Calculated properties

TlMn(BO3)2 (space group P-1, triclinic) | r²SCAN+U shifted to the HSE06 gap | onset of direct absorption at 1 per μm 3.20 eV | calculated onset above band gap 0.17 eV | onset of direct absorption at 10 per μm 4.03 eV | direct absorption at 589 nm 0.00 per μm | efficiency of an ideal solar cell 0.5 μm thick by direct absorption 2.1 %